First-principles data

Task: estimate the r²SCAN result for AgGaTe4Zn2 (I-42m).
Answer: hole mass (harmonic mean over directions) 0.245 m_e

Q: What does HSE06 give for Ruddlesden–Popper O7Sr3Ti2 (+0.8% equibiaxial strain in (001))?
A: The theoretical band gap is 3.38 eV.
As measured, unstrained O7Sr3Ti2 (layered perovskite, I4/mmm) has a band gap of 3.2 eV.

Task: estimate the PET-OMAD-S (machine-learned potential) result for Cs4Ba3SrBi4 (I-42m).
Answer: transverse speed of sound in a polycrystal 1.046 km/s and elastic Debye temperature 93.04 K

Q: What does HSE06 give for Ag3P2Pt3Y2 (Fmm2)?
A: The theoretical band gap is 0.00 eV.